Computed values

- clean (0001) surface of ruthenium, reaction Ru(EtCp)2 → C14H17Ru* + H* (by C-H scission; Ru(EtCp)2 = bis(ethylcyclopentadienyl)ruthenium) at a full inhibitor layer of chlorotrimethylsilane (bound by SiMe3Cl → SiC3H8Cl* + ½ H2; 1.9 per nm²), less one molecule per cell,, 1.57 nm² supercell, gas pressure 10 Pa: transition-state theory on r²SCAN+rVV10 (remark: not checked against measurements; an unconfirmed saddle; assumes that the H is carried off; the inhibitors move aside, over an unknown barrier; the reference layer relaxed to a lower form; with estimated vibrations) lg(r_net / s⁻¹) per site, competing pathways excluded, T = 150 °C 4.2, lg(r_net / s⁻¹) per site, competing pathways excluded, T = 250 °C 4.1, lg(r_net / s⁻¹) per site, competing pathways excluded, T = 350 °C 4.1
- amorphous SiO2 with 4.1 OH per nm², reaction O-H* + HfCp2Cl2 → O-Hf(C5H5)2Cl* + HCl (HfCp2Cl2 = dichlorobis(cyclopentadienyl)hafnium) at a full inhibitor layer of (dimethylamino)trimethylsilane (bound by SiMe3(NMe2) + H* → SiC3H9* + C2H7N; 2.8 per nm²), 1.45 nm² cell, gas at 10 Pa: transition-state theory on r²SCAN+rVV10 (remark: not checked against measurements; a higher saddle may lie on the way; one patch of a glass that a learned potential made; the slab has a lower form; with estimated vibrations) lg(r_net / s⁻¹) per site, competing pathways excluded, T = 150 °C -33.6, lg(r_net / s⁻¹) per site, competing pathways excluded, T = 250 °C -27.8, lg(r_net / s⁻¹) per site, competing pathways excluded, T = 350 °C -23.8
- amorphous HfO2 surface bearing 6.7 OH groups per nm², reaction [C5H13O2Si]* + Hf(MeCp)2Me(OMe) → Me* + [C5H13O2Si]Hf(MeCp)2(OMe)* (Hf(MeCp)2Me(OMe) = methoxo(methyl)bis(methylcyclopentadienyl)hafnium) at a full inhibitor layer of trimethoxy(propyl)silane (bound by Si(nPr)(OMe)3 + H* → SiC5H13O2* + CH4O; 2.5 per nm²), 1.19 nm² supercell, gas pressure 10 Pa: transition-state theory on rev-vdW-DF2//r²SCAN+rVV10 (remark: not checked against measurements; from a constrained structure, not a true saddle; one patch of a glass that a learned potential made; the final products' energy is unknown; with estimated vibrations) lg(r_net / s⁻¹) per site, competing pathways excluded, T = 150 °C -37.8, lg(r_net / s⁻¹) per site, competing pathways excluded, T = 250 °C -31.4, lg(r_net / s⁻¹) per site, competing pathways excluded, T = 350 °C -27.0
- clean (110) surface of tungsten, reaction SiMe3(NEt2) → SiMe3* + NEt2* (SiMe3(NEt2) = (diethylamino)trimethylsilane), 1.13 nm² supercell, gas pressure 10 Pa: transition-state theory on rev-vdW-DF2//r²SCAN+rVV10 (remark: this method missed its lab check on sticking probabilities; with estimated vibrations) lg(r_net / s⁻¹) per site, competing pathways excluded, T = 150 °C -1.3, lg(r_net / s⁻¹) per site, competing pathways excluded, T = 250 °C -1.9, lg(r_net / s⁻¹) per site, competing pathways excluded, T = 350 °C -2.3, lg(r_net / s⁻¹) per site, competing pathways excluded, T = 450 °C -2.5
- amorphous Si3N4 with surface densities of 4.3 NH2 and 4.3 NH per nm², reaction N-H* + HfCp2Me2 → N-Hf(C5H5)2Me* + CH4 (HfCp2Me2 = bis(cyclopentadienyl)dimethylhafnium), 1.16 nm² supercell, gas pressure 10 Pa: transition-state theory on r²SCAN+rVV10 (remark: this method missed its lab check on sticking probabilities; its edge-sharing tetrahedra may be unusually reactive; one patch of a glass that a learned potential made; the slab has a lower form) lg(r_net / s⁻¹) per site, competing pathways excluded, T = 150 °C -4.0, lg(r_net / s⁻¹) per site, competing pathways excluded, T = 250 °C -3.8, lg(r_net / s⁻¹) per site, competing pathways excluded, T = 350 °C -3.7, lg(r_net / s⁻¹) per site, competing pathways excluded, T = 450 °C -3.6
- amorphous TiO2 surface bearing 4.1 OH groups per nm², reaction butanal → butanal* (bound by its C and its O), 1.46 nm² supercell, gas pressure 10 Pa: transition-state theory on ωB97M-V//r²SCAN+rVV10 (remark: r2SCAN+rVV10 missed its lab check on sticking probabilities; one patch of a glass that a learned potential made; the product can fall back, so it assumes a further step that takes 1 s; with estimated vibrations) lg(r_net / s⁻¹) per site, competing pathways excluded, T = 150 °C -7.5, lg(r_net / s⁻¹) per site, competing pathways excluded, T = 250 °C -8.5, lg(r_net / s⁻¹) per site, competing pathways excluded, T = 350 °C -9.4, lg(r_net / s⁻¹) per site, competing pathways excluded, T = 450 °C -10.1
- clean (110) surface of molybdenum, reaction MoOCl4 → MoOCl3* + Cl* at a full inhibitor layer of butylphosphonic acid (bound by BuPO3H2 → PC4H10O3* + ½ H2; 5.9 per nm²), 1.54 nm² supercell, gas pressure 10 Pa: transition-state theory on rev-vdW-DF2//r²SCAN+rVV10 (remark: not checked against measurements; each molecule is taken to wait as the bound ion; from a constrained structure, not a true saddle; the adsorbed precursor is ionized, so this holds only at about one per cell; the final products' energy is unknown; with estimated vibrations) lg(r_net / s⁻¹) per site, competing pathways excluded, T = 250 °C -58.0, lg(r_net / s⁻¹) per site, competing pathways excluded, T = 400 °C -43.7, lg(r_net / s⁻¹) per site, competing pathways excluded, T = 550 °C -35.8
- amorphous Al2O3 surface bearing 7.2 OH groups per nm², reaction [C4H9O3P]H* + Ru(EtCp)2 → [C4H9O3P]Ru(EtCp)* + EtCpH (Ru(EtCp)2 = bis(ethylcyclopentadienyl)ruthenium) at a full inhibitor layer of butylphosphonic acid (bound by BuPO3H2 + OH* → PC4H10O3* + H2O; 5.4 per nm²), 1.11 nm² supercell, gas pressure 10 Pa: transition-state theory on optB88-vdW//r²SCAN+rVV10 (remark: not checked against measurements; an unconfirmed saddle; one patch of a glass that a learned potential made; the reference layer relaxed to a lower form; the separated products may be too high; the slab has a lower form; with estimated vibrations) lg(r_net / s⁻¹) per site, competing pathways excluded, T = 150 °C -31.2, lg(r_net / s⁻¹) per site, competing pathways excluded, T = 250 °C -25.7, lg(r_net / s⁻¹) per site, competing pathways excluded, T = 350 °C -22.0